DFT results

We ran DFT (LDA) on monolayer GeS (SnS type) (in a form with the polar displacement along the diagonal, on its own relaxed lattice) (remark: not checked against measurements) and found that its energy difference ΔE relative to the polar phase is 17.30 meV per 4-atom cell.
We ran DFT-PBEsol on an SnS-type monolayer of SnSe (at +4% strain along the armchair axis with the other axis held, in a form with no polar shift, on the polar form's lattice) (remark: not checked against measurements) and found that its energy difference ΔE relative to the polar phase is 16.97 meV per 4-atom cell.
We ran DFT (LDA) on an SnS-type monolayer of SnTe (in a form with no polar shift, on its own relaxed lattice) (remark: not checked against measurements; it has no polar well) and found that its energy difference ΔE relative to the polar phase is 0.00 meV per 4-atom cell.
When the SnS monolayer (SnS structure type) (at +2% strain along the zigzag axis with the other axis held, in a form with the polar displacement turned along the zigzag axis, on the polar form's lattice) is calculated with r²SCAN+rVV10 (remark: not checked against measurements), the energy difference ΔE relative to the polar phase is 101.87 meV per 4-atom cell.
We ran DFT-r2SCAN on monolayer GeSe (SnS type) (in a form with the polar displacement turned along the zigzag axis, on the polar form's lattice) (remark: not checked against measurements; the gap closes away from the polar form, so it's sensitive to the k-mesh) and found that its energy difference ΔE relative to the polar phase is 710.75 meV per 4-atom cell.